Q: What does r2SCAN+rVV10 give for the (0001) face of Ca₂Sc₂O₅ (R3̄m)?
A: The ionization potential is 7.50 eV.

Task: estimate the r²SCAN result for the (011̄1) face of Li₂BaSrSb₂ (P3̄m1).
Answer: ionization potential 2.75 eV